Simulation summary

Calculations on the recoil ejection of O from the surface of α-quartz SiO2(0001) with 9.7 geminal silanols per nm² (kick along the outward normal to the O atom, which has 2 O-Si bonds to the surface and lies 1.51 Å below the highest atom, 1.44 nm² cell at 0 K, one trajectory after a recoil of 12.93 eV) with r2SCAN molecular dynamics yield a force pulling the O atom back toward the surface at 4.45 fs of 6.08 eV/Å, a force pulling the O atom back toward the surface at 9.51 fs of 6.33 eV/Å, a force pulling the O atom back toward the surface at 15.72 fs of 4.20 eV/Å, a force pulling the O atom back toward the surface at 22.21 fs of 2.02 eV/Å, a force pulling the O atom back toward the surface at 31.15 fs of 1.92 eV/Å and a force pulling the O atom back toward the surface at 43.15 fs of 1.40 eV/Å.